Calculated properties

HfZrO4 (space group Pc), Ta on Hf's site next to interstitial H, polar orthorhombic phase, Hf and Zr in alternate (001) planes, charge -2 by r2SCAN (remark: such values missed their lab check) => initial-state chemical shift of the oxygen 1s binding energy for one atom 4.6 Å from the centre of the defect, referenced to the perfect lattice -0.41 eV
cubic yttrium sesquioxide, Bi_Y, -2 charge state, on the yttrium site with 6 oxygen neighbors between 2.25 and 2.33 Å by r2SCAN (remark: such values missed their lab check) => initial-state chemical shift of the oxygen 1s binding energy for one atom 2.2 Å from the centre of the defect, referenced to the perfect lattice -0.37 eV, initial-state chemical shift of the oxygen 1s binding energy for one atom 2.3 Å from the centre of the defect, referenced to the perfect lattice -0.30 eV, initial-state chemical shift of the oxygen 1s binding energy for one atom 2.5 Å from the centre of the defect, referenced to the perfect lattice -0.79 eV, initial-state chemical shift of the oxygen 1s binding energy for one atom 2.7 Å from the centre of the defect, referenced to the perfect lattice -0.66 eV, initial-state chemical shift of the oxygen 1s binding energy for one atom 3.1 Å from the centre of the defect, referenced to the perfect lattice -0.94 eV, initial-state chemical shift of the oxygen 1s binding energy for one atom 3.4 Å from the centre of the defect, referenced to the perfect lattice -1.23 eV
monoclinic zirconium(IV) oxide (space group P2₁/c), N_O-Ta_Zr pair, 0 charge state, on the oxygen site with 4 zirconium neighbors between 2.15 and 2.27 Å by r2SCAN (remark: such values missed their lab check) => O 1s BE(defective) − BE(pristine), initial state only, 2-atom mean for the lower-valued of 2 kinds of site at 2.2 Å from the defect centre 0.09 eV, initial-state chemical shift of the oxygen 1s binding energy, referenced to the perfect lattice, for the atom with the higher value of 2 distinct kinds lying 2.2 Å from the centre of the defect 0.23 eV, initial-state chemical shift of the oxygen 1s binding energy for one atom 2.6 Å from the centre of the defect, referenced to the perfect lattice 0.33 eV, initial-state chemical shift of the oxygen 1s binding energy for one atom 2.7 Å from the centre of the defect, referenced to the perfect lattice 0.19 eV, initial-state chemical shift of the oxygen 1s binding energy for one atom 3.1 Å from the centre of the defect, referenced to the perfect lattice 0.05 eV, initial-state chemical shift of the oxygen 1s binding energy for one atom 3.2 Å from the centre of the defect, referenced to the perfect lattice -0.01 eV
monoclinic hafnium(IV) oxide, Mg_Hf-W_Hf pair, net charge 0 e by r2SCAN (remark: such values missed their lab check) => initial-state chemical shift of the oxygen 1s binding energy for one atom 1.2 Å from the centre of the defect, referenced to the perfect lattice 0.53 eV, initial-state chemical shift of the oxygen 1s binding energy for one atom 1.4 Å from the centre of the defect, referenced to the perfect lattice 1.09 eV, initial-state chemical shift of the oxygen 1s binding energy for one atom 2.4 Å from the centre of the defect, referenced to the perfect lattice 1.27 eV, initial-state chemical shift of the oxygen 1s binding energy for one atom 2.5 Å from the centre of the defect, referenced to the perfect lattice -0.61 eV, O 1s binding energy shift from the defect-free crystal in the initial-state approximation, for one atom 2.7 Å from the defect centre (lower value of 2 site types at this distance) -0.31 eV, initial-state chemical shift of the oxygen 1s binding energy, referenced to the perfect lattice, for the atom with the higher value of 2 distinct kinds lying 2.7 Å from the centre of the defect 0.16 eV